First-principles data

Crystal, Symmetry, Case, Functional, Result
Cd2MgO6Zn3, R3, -, LDA, computed electronic band gap 0.65 eV
Al3Cu2Ta, P4mm, -, MACE-MPA-0 (machine-learned potential), enthalpy of formation -0.13 eV/atom
AlB3N4, P-4m2, -, HSE06, computed E_g (direct) 4.902 eV
NbPSi, P4/nmm, +1.5% shear deformation between [001] and [110], TPSS, "near-Fermi-level density of states (DOS, window half-width ≈ 0.2 eV) 0.212 states/eV per atom; strain energy E_s 0.259 meV per atom; shear component of the stress tensor 0.569 GPa"
CuSnTi, P6_3mc, -, SCAN, "near-Fermi-level density of states (DOS, window half-width ≈ 0.2 eV) 0.488 states/eV per atom"
AsLiRuZr, F-43m, -, MN12-SX, computed E_g (direct) 2.048 eV
AgV, Pmma, -, vdW-DF, enthalpy of formation 0.43 eV/atom
Cu2GeMgSe4, I-42m, +1.5% uniaxial deformation along [001], r2SCAN, unit-cell edge length a 5.688 angstrom; lattice constant c 11.23 angstrom; crystallographic density D_x 4.936 g cm⁻³; mean NN distance 2.431 angstrom; shortest Cu–neighbor distance in the first coordination shell 2.412 angstrom; d_max from Cu to its first coordination shell 2.412 angstrom
AuMgBi, F-43m, at 3 GPa, r2SCAN, "near-Fermi-level density of states (DOS, window half-width ≈ 0.2 eV) 0.196 states/eV per atom; mean Fermi velocity ⟨v_F⟩ 8.836 10⁵ m/s"
Al3As2B2P3, R3m, "under biaxial strain of +1.5% in the (0001) plane, other dimensions fixed", PBEsol, strain energy E_s 5.228 meV per atom; average of the two in-plane principal stresses (tension taken as positive) 3.071 GPa
AgCIrY2, P4/mmm, -, HSE06, wavenumber of the lowest-lying optical phonon at the Brillouin zone centre (negative if imaginary) 36.92 1/cm
AgBaLi2Zn, I4mm, -, r2SCAN, enthalpy of formation -0.13 eV/atom
Ag3GaP2O8, C2/m, on the lattice of Na3GaP2O8, HSE06, computed electronic band gap 3.27 eV
BiCu2LaO2Se2, P4mm, -, r2SCAN+D3(BJ), wavenumber of the lowest-lying optical phonon at the Brillouin zone centre (negative if imaginary) 49.78 1/cm
ScZr2Al6, P6/mmm, -, PBEsol, "near-Fermi-level density of states (DOS, window half-width ≈ 0.2 eV) 0.371 states/eV per atom; G_Hill 78.18 GPa; Hill Young's modulus E_H 188.2 GPa; C11 208.8 GPa; C12 61.72 GPa; C13 56.93 GPa"
AlInTe3, P2_1/m, -, LAK, computed electronic band gap 0.87 eV